crystal	system	theory	remark	vertical +1-to-0 level measured from the valence band maximum of 4H-SiC [eV]	Franck-Condon shift in the final state of the +1 → 0 charge transition [eV]	vertical 0-to-+1 level measured from the valence band maximum of 4H-SiC [eV]	Franck-Condon shift in the final state of the 0 → +1 charge transition [eV]	offset ΔQ of the potential energy minima in the configuration coordinate diagram, +1/0 [amu^½ Å]
interstitial C near the nitrided SiO₂/4H-SiC(112̄0) interface	0.9 Å into the 4H-SiC from interface 2, bonded to 1 C + 2 Si at charge +2, bonded to 4 Si at charge -2	HSE06	one site in one model; the defect moves or rebonds away from this site; this method missed its lab check	1.76	0.61	0.50	0.64	1.8